Relaxed structures from a DFT study of the aqueous cleavage of the Ga-N bond of GaF2(H2O)-NHGa(OH)2(H2O) (a cluster model of GaN) by HF; 3 further explicit waters

They can include metastable forms and fragments. Learned potentials proposed many of the starting structures.

The reactants' complex (3 F, 2 Ga, 14 H, 1 N and 7 O atoms, singlet), relaxed in B3LYP-D4 in a continuum of water:
27
pbc="F F F"
O 1.862 2.441 -1.505
Ga 0.423 1.368 -1.133
O -1.18 1.618 -2.009
O 0.992 -0.441 -1.514
N 0.055 1.533 0.784
Ga -0.219 -0.05 1.913
O -0.247 -1.905 1.295
F -0.654 0.126 3.677
F 1.642 -0.258 2.252
F -0.754 -2.202 -1.075
O -2.704 -0.4 -1.037
O -2.219 0.025 1.462
O 2.949 -1.049 0.094
H 2.124 2.391 -2.437
H -1.081 1.626 -2.973
H 0.285 -1.162 -1.397
H 1.787 -0.708 -0.944
H -0.766 2.14 0.881
H 0.61 -2.34 1.441
H -0.497 -2.067 0.292
H 0.838 2.056 1.191
H -2.071 -1.151 -1.151
H -2.238 0.362 -1.47
H -2.763 -0.584 1.986
H -2.46 -0.138 0.481
H 3.731 -0.495 -0.051
H 2.556 -0.735 0.947

The products' complex (3 F, 2 Ga, 14 H, 1 N and 7 O atoms, singlet), relaxed in B3LYP-D4 in a continuum of water:
27
pbc="F F F"
O 0.28 -2.908 -0.998
Ga 1.027 -1.361 -0.398
O 0.476 0.104 -1.521
O 2.852 -1.272 -0.221
N 0.379 -0.83 1.405
Ga -2.956 -0.829 -0.656
O -2.072 0.102 -1.964
F -2.503 -2.592 -0.61
F -2.4 -0.123 0.94
F -4.758 -0.728 -0.697
O -1.162 2.318 1.341
O 1.056 2.282 -0.29
O 3.297 1.193 0.878
H -0.692 -2.877 -0.904
H -0.517 0.106 -1.742
H 3.332 -1.452 -1.043
H 0.696 1.01 -1.092
H 0.546 -1.562 2.103
H -0.632 -0.632 1.391
H -2.31 -0.185 -2.86
H 0.855 0.018 1.729
H -1.679 1.506 1.16
H -1.762 3.05 1.131
H 0.301 2.342 0.345
H 1.837 1.974 0.232
H 3.217 0.28 0.499
H 3.292 1.068 1.839

An intermediate (3 F, 2 Ga, 14 H, 1 N and 7 O atoms, singlet), relaxed in B3LYP-D4 in a continuum of water:
27
pbc="F F F"
O -3.333 -0.669 -0.345
Ga -1.556 -0.379 -0.686
O -0.967 -0.361 -2.438
O -0.555 -1.855 0.039
N -1.063 1.254 0.282
Ga 0.566 1.382 1.385
O 1.552 2.084 -0.326
F 0.941 2.989 2.173
F 1.944 0.162 1.582
F -0.334 0.668 2.904
O 1.99 -1.626 -0.406
O -0.828 -1.894 2.621
O 1.579 0.331 -2.308
H -3.681 -1.422 -0.845
H -1.521 0.199 -3.002
H 0.445 -1.823 -0.156
H -0.666 -1.933 1.047
H -1.04 2.015 -0.405
H 1.604 1.444 -1.099
H 2.464 2.364 -0.147
H -1.847 1.471 0.907
H 1.995 -1.021 -1.182
H 2.139 -1.019 0.355
H -1.742 -2.084 2.884
H -0.689 -0.93 2.812
H 0.619 0.106 -2.486
H 1.986 0.547 -3.16

The products' complex (3 F, 2 Ga, 14 H, 1 N and 7 O atoms, singlet), relaxed in B3LYP-D4 in a continuum of water:
27
pbc="F F F"
O 0.791 -1.158 -1.391
Ga 2.239 -0.426 -0.455
O -2.871 -0.217 2.361
O 3.897 -1.017 -0.974
N 1.976 -0.984 1.432
Ga -1.731 0.858 0.927
O -0.633 1.761 -0.487
F -0.251 0.509 2.041
F -2.129 2.469 1.79
F -3.274 0.861 -0.137
O -1.376 -1.021 0.1
O 1.954 1.408 -0.347
O -0.685 0.557 -2.887
H 0.964 -2.056 -1.713
H 0.369 1.682 -0.37
H 4.064 -0.852 -1.914
H -2.507 -0.156 3.26
H 2.769 -0.735 2.031
H 1.826 -1.993 1.527
H -0.792 1.389 -1.398
H 1.132 -0.493 1.79
H -2.118 -1.24 -0.485
H -0.547 -1.102 -0.468
H -3.791 0.088 2.429
H 2.374 1.896 -1.071
H -1.521 0.122 -3.116
H -0.129 -0.152 -2.474
